When wurtzite AlN containing 41.7 at.% scandium relative to total cations ((0001)-oriented film at 0% biaxial strain, single Al28Sc20N48 special quasirandom structure, monodomain) is calculated with DFT (PBEsol) (remark: not checked against measurements), the piezoelectric constant e31 is -0.83 C/m², the piezoelectric constant e15 is -0.20 C/m² and the piezoelectric constant e31,f of a clamped film is -3.91 C/m². When the Σ35 (513)[11-2] symmetric tilt grain boundary in rock-salt ZrN is calculated with PBEsol + Landauer transport (remark: the same calculation in r2SCAN missed its lab check on pure metals' clean boundaries), the specific resistance is 0.765 fΩ m², the mean electron reflection probability is 46.3 % and the Landauer conductance per area is 0.6057 ×10¹⁵ S/m². We ran harmonic transition-state theory on optB88-vdW//rev-vdW-DF2 on CHNH2* → CNH2* + H* on the Ni/Si-terminated NiSi(010) surface (lattice parameters b < a < c) (remark: the same calculation in rev-vdW-DF2 missed its lab check on barriers) and found that its log10 of the forward rate constant in s⁻¹ (200 °C) is 2.9, its log10 of the forward rate constant in s⁻¹ (300 °C) is 4.9, its log10 of the forward rate constant in s⁻¹ (400 °C) is 6.3 and its log10 of the backward rate constant in s⁻¹ (300 °C, per site at unit coverages) is 6.2. We ran ωB97X-D3(BJ) on gaseous ReO3Me⁺ (doublet, rearranged, cation of: methyltrioxorhenium) and found that its Hirshfeld charge on the Re atom is 1.12 e, its Hirshfeld charge on each O atom is -0.15 e, its Hirshfeld spin population on the Re atom is 0.91, its lowest Hirshfeld spin population on one O atom is 0.02 and its highest Hirshfeld spin population on one O atom is 0.04. We ran scalar-relativistic LDA on an isolated pair of neutral Ne and Cr atoms (lowest electronic state found, relative to the separate atoms) (remark: not checked against measurements) and found that its interaction energy (0.4 Å apart) is 1007.3 eV, its interaction energy (0.45 Å apart) is 707.8 eV, its interaction energy (0.5 Å apart) is 505.5 eV, its interaction energy (0.6 Å apart) is 274.1 eV, its interaction energy (0.7 Å apart) is 161.9 eV and its interaction energy (0.8 Å apart) is 103.1 eV. When the second transition state in the aqueous cleavage of the Si-O bond of Si(OSiH3)2(OH)-OSiH3 (a cluster model of SiO2) by F⁻ with NH4⁺ (3 further explicit waters, etchant at 1 mol/L, its parts already together, associative path; at this point: Si-O breaks) is calculated with ωB97M-V/SMD//B3LYP-D4, the Si-O Wiberg bond order (bond to the leaving group) is 0.18, the intrinsic atomic orbital charge on the central Si is 1.95 e and the intrinsic atomic orbital charge on the leaving O is -1.03 e. We ran PBEsol at r²SCAN's lattice on S substituting for N (S_N) in beta-silicon nitride (charge +1, C3h symmetry, atom: the defect's S, with 3 Si as neighbours) and found that its single-atom (Einstein) wavenumber (stiffest axis, with all other atoms held) is 493 cm-1. When the gas-phase dissociative ionization e⁻ + Sn(SiCl3)Cl3 → Sn(SiCl3)Cl2 + Cl⁺ + 2 e⁻ is calculated with ωB97M-V//ωB97X-D3(BJ) (remark: not checked against measurements), the thermochemical threshold energy at 0 K is 16.63 eV. We ran scalar-relativistic Hartree-Fock on the calcium–cadmium neutral-atom pair in isolation (lowest-energy state found, with respect to the isolated atoms) (remark: not checked against measurements) and found that its interaction energy (0.25 Å apart) is 9958.8 eV, its interaction energy (0.3 Å apart) is 6620.4 eV, its interaction energy (0.35 Å apart) is 4458.3 eV, its interaction energy (0.4 Å apart) is 3129.9 eV, its interaction energy (0.45 Å apart) is 2269.1 eV and its interaction energy (0.5 Å apart) is 1688.5 eV. When substitutional Cl on the O site in amorphous In-Zn-O (In:Zn = 1:3) (charge -1, as a chloride ion, with two electrons trapped near it, with Cl bonded to Zn at 2.21 Å, Zn at 2.39 Å, In at 2.52 Å, Zn at 2.55 Å) is calculated with DFT (r2SCAN) (remark: a learned potential made the glass; in a larger cell the conduction band may take its electrons), the highest harmonic wavenumber of the defect's atoms, with the host held is 310 cm-1 and the Bader charge of that Cl is -0.65 e. When Mg/Ta co-substituted wurtzite GaN with cation-site fractions of 33.3% Mg and 16.7% Ta (zero stress, single Ga24Mg16Ta8N48 SQS, homogeneous polarization switching via the nonpolar h-BN-like phase) is calculated with DFT (LDA) (remark: the same calculation in r2SCAN+rVV10 missed its lab check; real films switch at far lower fields), the intrinsic coercive field from the path's steepest slope (forward) is 9.9 MV/cm and the intrinsic coercive field from the path's steepest slope (backward) is 12.6 MV/cm. We ran RPBE//rev-vdW-DF2 on the reaction SiF2CH3* → SiFCH3* + F* on Si-terminated NiSi2(111) and found that its activation barrier from the adsorbed reactant is 1.09 eV. When initially bare monoclinic HfO2(-111), after adsorbing 3.1 HBr per nm² (1.31 nm² cell) is calculated with r²SCAN+rVV10 (remark: a rebuilt layer, which a real surface needn't reach; from a provisional projection), the mean Br-Hf ICOHP (added Br bonded to 1 Hf) is -3.32 eV and the mean Br-Hf bond order ICOBI (added Br bonded to 1 Hf) is 0.57. We ran rev-vdW-DF2 on the reaction Mo(N(CH3)2)* → Mo(CH3NCH2)* + H* on Si-terminated hexagonal MoSi2(10-11) (remark: this method puts whole depositions too far uphill) and found that its reaction energy (each species adsorbed separately) is 0.17 eV. We ran PBEsol with a finer k-mesh on r²SCAN+rVV10 geometries on a shorted capacitor of polar (Pca21) HfO2 (001) between Nb(110) electrodes (8 cation planes thick, bcc Nb strained to fit the film, abrupt single-domain model, polarization counted from cubic fluorite) (remark: the same calculation in HSE06 missed its lab check) and found that its electron barrier (interface that the polarization points away from) is 1.30 eV, its electron barrier (interface that the polarization points toward) is 1.50 eV, its hole barrier (interface that the polarization points away from) is 3.11 eV and its hole barrier (interface that the polarization points toward) is 2.91 eV. When wurtzite Al0.67Sc0.33N with Hf on 2.08% of the cation sites and C on 2.08% of the anion sites (stress-free, one quasi-random Al31Sc16HfCN47 cell) is calculated with DFT (LDA), the static permittivity perpendicular to c (at fixed strain) is 10.04 and the static permittivity along c (at fixed strain) is 14.92. We ran CCSD(T)//ωB97X-D3(BJ) on the gas-phase ion-pair dissociation e⁻ + OsF2 → OsF⁺ + F⁻ + e⁻ (remark: not checked against measurements) and found that its thermochemical threshold energy at 0 K is 10.74 eV. We ran PBEsol on rescaled r²SCAN geometries on a free-standing 1.89 nm thick (111) film of Al3Sc (Pm-3m) (8 atomic layers, 300 K, current along [1-21]) (remark: not checked against measurements) and found that its ballistic conductance per width (Fermi level shifted by -0.2 eV) is 10.8 G₀/nm, its ballistic conductance per width (Fermi level shifted by -0.1 eV) is 10.8 G₀/nm, its ballistic conductance per width (Fermi level shifted by +0.1 eV) is 8.49 G₀/nm and its ballistic conductance per width (Fermi level shifted by +0.2 eV) is 9.22 G₀/nm. We ran r²SCAN-D4//ωB97X-D3(BJ) on the gas-phase dissociative electron attachment e⁻ + GeMe2(CF3) → GeMe(CF3)⁻ + CH3 (remark: not checked against measurements) and found that its thermochemical threshold energy at 0 K is 0.52 eV. When the reaction [C3H8N]* + HfCl4 → Cl* + [C3H8N]HfCl3* at a full inhibitor layer of trimethylamine (bound by NMe3 → C3H8N* + ½ H2; 3.2 per nm²) on bare Ru(0001) surface (simulation cell cross-section 1.57 nm²) is calculated with r²SCAN+rVV10, the reacting Hf-N distance at the transition state is 2.26 Å, the reacting Hf-Cl distance at the transition state is 3.05 Å and the reacting Cl-Ru distance at the transition state is 3.11 Å. When gaseous Hf(O)H⁺ (triplet, rearranged, cation of: hydridooxohafnium) is calculated with r²SCAN-D4//ωB97X-D3(BJ), the electronic energy of the singlet relative to the triplet is 0.21 eV. We ran DFT (r2SCAN) on an In atom (neighbours O at 2.10, 2.12, 2.12, 2.17 and 2.19 Å; nearest metal Ga at 3.00 Å; 3.94 Å from the defect) at an O vacancy (charge +1; the missing O was bonded to 1 In, 1 Ga and 2 Zn; nearest metals Ga at 1.9 Å, Zn at 2.2 Å, Zn at 2.2 Å, In at 2.4 Å and In at 3.5 Å) in non-crystalline In–Ga–Zn oxide with [In]:[Ga]:[Zn] = 3:2:1 (remark: a learned potential made the glass; it may ionize in a larger cell; this form is never the stable one in HSE06) and found that its net s spin on the atom (in its PAW sphere) is 0.004 electrons, its net p spin on the atom (in its PAW sphere) is 0.001 electrons and its net d spin on the atom (in its PAW sphere) is 0.001 electrons. When W on Al's site in Al3Zr (I4/mmm) (the 4c Al site, D023 structure) is calculated with DFT (r2SCAN), the relaxation volume (200-site supercell) is 4.4 Å³, the distance from the defect atom to the nearest Al atom is 2.77 Å and the Bader charge of the W defect atom is -2.00 e. When interstitial Mo in Mo3Si (Pm-3n) (in an open site, not as a dumbbell, lowest such form found) is calculated with RPBE + dilute-defect thermodynamics with r²SCAN vibrations (remark: not checked against measurements), the log10 of the equilibrium concentration per lattice site at 400 °C (stoichiometric crystal) is -48.1, the log10 of the equilibrium concentration per lattice site at 400 °C (0.2 at.% excess Mo) is -46.0 and the log10 of the equilibrium concentration per lattice site at 400 °C (0.2 at.% excess Si) is -50.2. We ran RPBE-D3//r²SCAN+rVV10 on NH3 adsorbed on hydroxylated tetragonal SrTiO3(001), SrO-terminated, with 3.3 OH bridging two Sr and 3.3 lattice OH per nm² (molecular adsorption, coverage 0.83 nm⁻²) (remark: not checked against measurements; the real surface's reconstruction is left out; the surface is metastable, as it has a lower form) and found that its adsorption energy (negative if bound) is -0.63 eV. We ran r²SCAN+rVV10 on the reaction 1/2 O2(g) → O(surface) on O-adsorbed TiN(100) (θ = 11.2 O/nm², initially adsorbate-free surface) (0.71 nm^2 surface supercell) (remark: not checked against measurements; a rebuilt layer, which a real surface needn't reach; the slab may be too thin) and found that its mean reaction energy (from zero up to this coverage) is -3.34 eV and its mean reaction energy (from 8.4 per nm² up to this coverage) is -3.01 eV. We ran PBEsol at r²SCAN's lattice on the Hf–O complex (Hf_Si–O_i) in α-quartz silica (charge 0, C1 symmetry, atom: the defect's O, with 1 O and 1 Hf as neighbours) and found that its single-atom (Einstein) wavenumber (stiffest axis, with all other atoms held) is 609 cm-1. When gaseous SiO(OH) (name: hydroxooxosilicon) is calculated with binary-encounter-Bethe (BEB) theory on Hartree-Fock orbitals with an ωB97M-V threshold (remark: not checked against measurements), the electron-impact ionization rate coefficient (Maxwellian electrons, kT = 2 eV) is 8.7e-17 m³/s, the electron-impact ionization rate coefficient (Maxwellian electrons, kT = 3 eV) is 8.2e-16 m³/s, the electron-impact ionization rate coefficient (Maxwellian electrons, kT = 5 eV) is 6.1e-15 m³/s and the electron-impact ionization rate coefficient (Maxwellian electrons, kT = 10 eV) is 3.5e-14 m³/s. We ran DFT (r2SCAN) on the 12 non-hydroxyl O atoms (those within 4 Å of the defect) at interstitial H (charge +1; as a hydroxyl; nearest metals Zn at 2.3 Å, Zn at 2.4 Å, Ga at 2.5 Å, Zn at 2.5 Å and Zn at 2.6 Å) in a-Ga-Zn-O (cation ratio Ga:Zn = 1:2) (remark: not checked against measurements; a learned potential made the glass; without the cell's charged background, about 0.2 eV higher per unit of positive charge) and found that its mean initial-state O 1s binding-energy shift (relative to the same atoms without the defect) is 0.07 eV. We ran RPBE ΔSCF on r²SCAN+rVV10 geometries on a Cl atom (bonded to Ta of the surface) of reacted SiH2Cl2 (split into ClH2Si (on Ta) and Cl (on Ta)) on clean, distorted cubic TaN(100) surface (adsorption density 0.65 nm⁻²) (remark: its lab check passed, but had no case like this; the thin slab distorts; the surface is metastable, as it has a lower form; the slab is probably too thin, so it may be 0.4 eV off; other products may be lower) and found that its core-level Cl 2p3/2 binding energy (from the Fermi level, calibrated to one measured line) is 198.46 eV. We ran LAK ΔSCF on r²SCAN geometries on a Zn atom (neighbours O at 1.96, 2.09, 2.22 and 2.29 Å; H at 1.68 Å; nearest metal Zn at 2.70 Å; 1.68 Å from the defect) at interstitial H (charge -1; as H on metal; nearest metals Zn at 1.7 Å, Zn at 1.8 Å, Zn at 1.9 Å, In at 3.3 Å and In at 3.3 Å) in non-crystalline In–Ga–Zn oxide with [In]:[Ga]:[Zn] = 5:1:3 (remark: not checked against measurements; a learned potential made the glass; usually not the lowest form at this charge; without the cell's charged background, about 0.2 eV higher per unit of positive charge) and found that its core-level Zn 2p binding-energy shift (relative to its element's mean in the defect-free film) is 0.12 eV. We ran PBE0-D3(BJ) on r²SCAN+rVV10 geometries on the reaction La-O + H2O → La-OH + H-O of one molecule with one La-O bond in vitreous LaAlO3 (for cleavage of one typical La–O bond of length 2.67 Å, La center bound to 7 O, departing O bound to 1 Al and 3 La, angles at O of 100°, 102° and 103° to the bond) (remark: the same calculation in r2SCAN+rVV10 missed its lab check on reaction energies; a learned potential made the glass; other bonds change too; the search is unsure in glasses with a metal; the molecule falls apart with no barrier; includes a lasting rearrangement of the glass) and found that its reaction energy (from the free gas and the empty glass, negative if favourable) is -0.23 eV.